sinoite (Si₂N₂O), O_N-C_N associate, defect charge +1, C1 point symmetry by PBEsol at r2SCAN's lattice => average distance between the defect C atom and 3 neighboring Si atoms 1.804 angstrom, average distance between the defect O atom and 3 neighboring Si atoms 1.784 angstrom
diamond cubic Si [#227], C_Si-Bi_Si associate, trigonal C_3v center, charge q = +1 by HSE06 at r2SCAN's lattice => average C–Si bond length (3 bonds of the defect C, 64-site supercell, single k-point) 1.988 angstrom